DFT results

| Formula | Symmetry | Case | Theory | Remark | Vacuum work function [eV] |
|---|---|---|---|---|---|
| L12 NbRh3(111) surface | - | 6.7 Å film | mBEEF | - | 5.04 |
| Mo2CrRuN4(11-20) surface | P3m1, trigonal | 7.0 Å film | DFT (PBEsol) | - | 4.48 |
| YScSn(100) surface | P4/nmm, tetragonal | 10.9 Å film | BEEF-vdW | - | 3.56 |
| BaMg2PtAu(100) surface | I4mm, tetragonal | 6.6 Å film | HSEsol | doubtful | 3.32 |
| NiCuSb2(11-20) surface | P-3m1, trigonal | 14.2 Å film | DFT (r2SCAN) | - | 4.65 |
| PbCuF4(010) surface | C2/m, monoclinic | 11.5 Å film | DFT (PBEsol) | - | 6.83 |
| Sc5Ag4Zn | P4/mmm | (110) surface, 7.2 Å film | r2SCAN+D3(BJ) | - | 3.65 |
| MgLaRhGe2(100) surface | I-4m2, tetragonal | 6.2 Å film | DFT (r2SCAN) | - | 3.67 |
| Sr6PtBi2 | P-62m | (10-10) surface, 7.6 Å film | optPBE-vdW | - | 2.81 |
| titanium monosilicide(010) surface | Cmcm, orthorhombic | 9.3 Å film | DFT (PBEsol) | - | 3.56 |
| Ag3Te2(001) surface | P-421m, tetragonal | 20.5 Å film | HSE12 | - | 5.50 |
| YRh4Ga2Al(10-10) surface | R-3m, rhombohedral | 3.7 Å film | DFT (r2SCAN) | - | 4.01 |
| Pd4Cu3Ga2 | P-3m1 | (10-10) surface, 3.6 Å film | hybrid DFT (HSE06) | doubtful | 4.55 |
| TaPdTe2 | P21/c | sheet, 1 layer | HSE06+D3(BJ) | - | 4.47 |
| CaPt3P(100) surface | I4mm, tetragonal | 8.0 Å film | DFT (PBEsol) | - | 4.04 |
| Ba6O5F(010) surface | C2/m, monoclinic | 17.4 Å film | DFT (r2SCAN) | - | 2.44 |
| Ir3Co4(010) surface | P-1, triclinic | 10.4 Å film | DFT (PBEsol) | - | 5.07 |
| Mg4Co | C2/c | (001) surface, 7.8 Å film | HISS | doubtful | 3.39 |
| Ni3GeSi2 | - | (001)-cut slab, about 8 Å thick ({101} on the underlying tetragonal axes), with Co for the outermost Ni | hybrid DFT (HSE06) | doubtful | 4.23 |
| NbSn2(001) surface | I4/mmm, tetragonal | 18.5 Å film | DFT (r2SCAN) | - | 3.98 |
| KAgF5(100) surface | C2/m, monoclinic | 4.2 Å film | hybrid DFT (HSE06) | - | 9.22 |
| Sr2Pd(001) surface | Pnma, orthorhombic | 14.5 Å film | r2SCAN+SOC | - | 2.54 |
| La3RhAl3Sn2(10-10) surface | P-62m, hexagonal | 19.3 Å film | r2SCAN+SOC | - | 3.05 |
| MgRh2Zn2 | - | (100)-cut slab, about 14 Å thick (on the ordered crystal's own axes), with In for the outermost Zn | vdW-DF-cx | - | 3.92 |
| MoPtPdNi(110) surface | P4mm, tetragonal | 3.8 Å film | r2SCAN+rVV10 | - | 4.90 |
| PdNiZnIn(110) surface | F-43m, cubic | 8.7 Å film | hybrid DFT (HSE06) | - | 4.61 |
| TaAu | - | (101)-cut slab, about 12 Å thick ({111} on the underlying cubic axes) | DFT-LDA | - | 5.11 |
| Sc2ZrN2(11-20) surface | R-3m, rhombohedral | 11.2 Å film | DFT (PBEsol) | - | 3.07 |
| Ni3Cu(010) surface | C2/m, monoclinic | 4.9 Å film | DFT (PBEsol) | - | 4.56 |
| La3Au2Si4(010) surface | C2/m, monoclinic | 8.5 Å film | optB88-vdW | - | 3.31 |
| AuO | I41/a | (110) surface, 12.0 Å film | WC | - | 6.22 |
| AuCu2SiS4(100) surface | I-42m, tetragonal | 13.4 Å film | DFT (r2SCAN) | - | 6.21 |